Calculated properties

[DFT (r2SCAN)] CdSbAs (P3m1): lowest optical phonon at the zone centre (negative if imaginary) = 88.67 cm⁻¹
[hybrid DFT (HSE06)] Ag5Sr (F-43m), at a pressure of 1 GPa: lowest optical phonon at the zone centre (negative if imaginary) = 51.67 cm⁻¹
[SevenNet-0 (machine-learned potential)] Mo2NbSi6 (C222), +2% (001) biaxial strain: lowest optical phonon at the zone centre (negative if imaginary) = 86.98 cm⁻¹
[PET-MAD-S 1.6 (machine-learned potential)] ordered Al0.8Ga0.2P0.2As0.8 (R3m): lowest optical phonon at the zone centre (negative if imaginary) = 49.43 cm⁻¹